When wz-Al0.83Sc0.17N with a cation-site La concentration of 2.08% (zero stress, one Al39Sc8LaN48 SQS supercell, coherent switching path through the planar layered-hexagonal structure) is calculated with HSE06 on r2SCAN+rVV10 geometries, the theoretical band gap (at the transition state) is 3.46 eV.
We ran HSE06 on r2SCAN+rVV10 geometries on Ca-substituted m-phase HfO2 (P21/c) with a Ca cation fraction of 3.12% and a compensating O-vacancy fraction of 1.56% (polar-phase (111) in-plane lattice, ε_∥ = -1%, this phase in its lowest-energy epitaxial orientation, single quasirandom Hf31CaO63 supercell) (remark: not checked against measurements; the monoclinic phase is strongly distorted) and found that its theoretical band gap (counting any defect levels) is 5.46 eV.
We ran r2SCAN on layered hexagonal Al0.75Sc0.25N doped with 16.7 cat% Y, held flat (fully relaxed, single Al28Sc12Y8N48 SQS) (remark: the same calculation in HSE06 missed its lab check) and found that its theoretical band gap (counting any defect levels) is 1.79 eV.
We ran HSE06 on r2SCAN+rVV10 geometries on wz-GaN with a cation-site B concentration of 8.33% ((0001) film with ε_xx = ε_yy = +2% in the film plane, one Ga44B4N48 SQS supercell, all dipoles reversed together via the layered hexagonal structure) and found that its theoretical band gap (at the transition state) is 3.29 eV.
We ran PBEsol on Si-doped tetragonal HfO2 (P42/nmc) with 6.25% of the cation sites substituted (polar-phase (111) in-plane lattice, ε_∥ = +3%, this phase in its lowest-energy epitaxial orientation, single quasirandom Hf30Si2O64 supercell) (remark: not checked against measurements; the tetragonal cell is distorted, and is tetragonal only on average) and found that its theoretical band gap (counting any defect levels) is 4.37 eV.
We ran HSE06 on polar orthorhombic (Pca21) Hf0.5Zr0.5O2 with Ce on 12.5% of the cation sites (stress-free, one quasi-random Hf14Zr14Ce4O64 cell) (remark: not checked against measurements) and found that its theoretical band gap (counting any defect levels) is 4.00 eV.
We ran r2SCAN on layered hexagonal (held flat) AlN with Lu on 8.33% of the cation sites (clamped to the wurtzite phase's (0001) plane at 0% biaxial strain, one quasi-random Al44Lu4N48 cell) (remark: the same calculation in HSE06 missed its lab check) and found that its theoretical band gap (counting any defect levels) is 3.35 eV.
We ran HSE06 on r2SCAN+rVV10 geometries on Dy-doped tetragonal (P42/nmc) Hf0.5Zr0.5O2 with Dy on 6.25% of cation sites and compensating vacancies on 1.56% of O sites (fully relaxed, single Hf15Zr15Dy2O63 SQS) (remark: not checked against measurements; 4f levels left out) and found that its theoretical band gap (counting any defect levels) is 5.80 eV.
When rutile TiO2 with 4 Zr for Ti in 8 formula units (one quasi-random cell, stress-free, space group Cm) is calculated with HSE06 on r2SCAN+rVV10 geometries (remark: not checked against measurements; its symmetry isn't settled), the theoretical band gap is 3.85 eV.
When (La, Sc)-codoped Pbcn HfO2 with 6.25% La and 6.25% Sc on the cation sublattice and 3.12% compensating vacancies on the O sublattice (fully relaxed, single Hf28La2Sc2O62 SQS) is calculated with HSE06 on r2SCAN+rVV10 geometries (remark: not checked against measurements), the theoretical band gap (counting any defect levels) is 5.01 eV.
We ran HSE06 on r2SCAN+rVV10 geometries on polar orthorhombic (Pca21) ZrO2 ((111) film at -2% biaxial strain) (remark: not checked against measurements) and found that its theoretical band gap is 5.57 eV.
We ran r2SCAN+rVV10 on Gd-doped tetragonal (P42/nmc) Hf0.5Zr0.5O2 with Gd on 6.25% of cation sites and compensating vacancies on 1.56% of O sites (polar-phase (001) in-plane lattice, ε_∥ = +1%, this phase in its lowest-energy epitaxial orientation, single quasirandom Hf15Zr15Gd2O63 supercell) (remark: not checked against measurements; the tetragonal cell is distorted, and is tetragonal only on average; 4f levels left out) and found that its theoretical band gap (counting any defect levels) is 4.51 eV.
When wz-AlN with a cation-site B concentration of 8.33% ((0001) film, -2% epitaxial strain, one Al44B4N48 SQS supercell) is calculated with r2SCAN+rVV10 (remark: the same calculation in HSE06 missed its lab check), the theoretical band gap (counting any defect levels) is 5.26 eV.
When polar orthorhombic (Pca21) HfO2 with Zr on 25% of the cation sites, with the dopants filling adjacent cation planes in turn, normal to the polar phase's c axis (stress-free, Hf24Zr8O64 cell, uniform polarization reversal through the tetragonal structure) is calculated with HSE06 on r2SCAN+rVV10 geometries, the theoretical band gap (at the transition state) is 6.19 eV.
We ran HSE06 on r2SCAN+rVV10 geometries on ZrO2 (Pca2₁) doped with Si at 6.25% of the cation sublattice (film orientation (111), biaxial strain +1%, one Zr30Si2O64 SQS, switching path: uniform, via tetragonal) (remark: the polar phase is strongly distorted) and found that its theoretical band gap (at the transition state) is 5.61 eV.
When Hf0.5Zr0.5O2:(Lu,Nb) in the polar Pca2₁ phase, on 12.5% and 12.5% of cation sites respectively (fully relaxed, single Hf12Zr12Lu4Nb4O64 SQS) is calculated with HSE06 (remark: not checked against measurements), the theoretical band gap (counting any defect levels) is 4.67 eV.